Crystal & Symmetry & Functional & Nearest-neighbour spacing d(Co–Co) [angstrom] & First-neighbor distance r(Zr–Co) [angstrom] & First-neighbor distance r(Zr–Rh) [angstrom] \\
\hline
Zr5Co2Rh & I4/mcm & r2SCAN meta-GGA & 2.45 & 2.60 & 2.84 \\